RuO4 adsorbed on a full inhibitor layer of (dimethylamino)trimethylsilane (bound by SiMe3(NMe2) + H* → SiC3H9* + C2H7N; 2.8 per nm²), less one molecule per cell, on a-SiO2 slab with 4.1 surface OH per nm² (1.45 nm² of surface per supercell) was studied in transition-state theory on optB88-vdW//r2SCAN+rVV10 (remark: not checked against measurements; one patch of a glass that a learned potential made; the slab has a lower form; with estimated vibrations), where its Arrhenius parameter Ea of molecular desorption at 250 °C equals 0.45 eV, its log10 of the molecular desorption rate constant in s⁻¹ at 150 °C equals 10.0, its log10 of the molecular desorption rate constant in s⁻¹ at 250 °C equals 11.0 and its log10 of the molecular desorption rate constant in s⁻¹ at 350 °C equals 11.7.